DFT results

HSE06 predicts that Cd substituting for Ni in BaNiO3 (P63mc) (1 in 6) has a substitution energy of 4.14 eV.
PBEsol+D3(BJ) predicts that indium incorporated on the mercury sublattice (InHg) in Hg3AsS4Br (P63mc) (substituted fraction x = 1/12) (remark: doubtful: it includes the strain energy of another functional's geometry) has a substitution energy of -0.06 eV.
r2SCAN+rVV10 predicts that rhodium incorporated on the cobalt sublattice (RhCo) in L12 CoPt3 (substituted fraction x = 1/8) (remark: doubtful) has a substitution energy of 0.43 eV.
r2SCAN gives Ba substituting for Sr in SrMg5 (P6/mmm) (1 in 12) a substitution energy of -0.06 eV.
HSE06 predicts that copper incorporated on the magnesium sublattice (CuMg) in MgSc2SnO6 (R3) (substituted fraction x = 1/4) (remark: doubtful: it includes the strain energy of another functional's geometry) has a substitution energy of 4.88 eV.
PBEsol predicts that In substituting for Mg (13-fold site) in Mg6RhAg (C2/m) (1 in 24) has a substitution energy of -0.13 eV.
r2SCAN predicts that tantalum incorporated on the zirconium sublattice (TaZr) in Hf2Zr2Al3 (P6/mmm) (substituted fraction x = 1/12) has a substitution energy of 0.77 eV.
HSE06+D3(BJ) predicts that iodine incorporated on the tellurium sublattice (ITe) (site 3 of 4) in HfSnTe4 (P3m1) (substituted fraction x = 1/16) (remark: doubtful: it includes the strain energy of another functional's geometry) has a substitution energy of -0.41 eV.
HSE06 gives selenium incorporated on the arsenic sublattice (SeAs) (site 1 of 2) in In2Al2PAs3 (Amm2) (substituted fraction x = 1/12) (remark: doubtful: it includes the strain energy of another functional's geometry) a substitution energy of 0.68 eV.
PBEsol predicts that rhodium incorporated on the nickel sublattice (RhNi) (next to 7 Al, 1 Cu and 6 Ni) in Ni6CuAl5 (C2/m) (substituted fraction x = 1/12) has a substitution energy of -0.55 eV.
r2SCAN predicts that Ta substituting for Zr in ZrNb2CN2 (P-3m1) (1 in 4) has a substitution energy of 1.95 eV.
HSE06 gives Cl substituting for C in Nb2CN (P63/mmc) (1 in 8) (remark: doubtful: it includes the strain energy of another functional's geometry) a substitution energy of 1.17 eV.